DFT results

crystal & space group & functional & lightness (L*) & colour parameter a* & b* coordinate in CIELAB colour space & CIE 1976 a,b chroma \\
\hline
Pd8AuZn2 & C2/m & r2SCAN & 83 & 1 & 5 & 5 \\
hexagonal ZrPd3Au3 & P63/m & r2SCAN & 80 & 1 & 5 & 5 \\
orthorhombic ordered Zr0.5Ti0.5Ga & Pmmm & r2SCAN & 76 & 2 & 3 & 3 \\
rhombohedral ordered ScTe0.5S0.5 & R3m & r2SCAN & 67 & 6 & 8 & 11 \\
triclinic Pd2CuZn8 & P-1 & r2SCAN & 84 & -1 & 4 & 4 \\
MgAg2Ga2 & I4/mmm & r2SCAN & 89 & 1 & -2 & 2 \\
Ti2SbS & R3m & r2SCAN & 77 & 2 & 1 & 2 \\
tetragonal La3Ta2P2N4 & I4/mmm & r2SCAN & 70 & -3 & 3 & 5 \\
monoclinic Mg2AgZn6 & C2/m & r2SCAN & 88 & 0.00 & -5 & 5 \\
tetragonal CrNiRh2 & I4/mmm & r2SCAN & 85 & 1 & 2 & 2 \\
tetragonal YPd8Pt4 & I4/mmm & r2SCAN & 82 & 2 & 3 & 4 \\
tetragonal LaMg2Al2 & I4/mmm & r2SCAN & 81 & 2 & -2 & 2 \\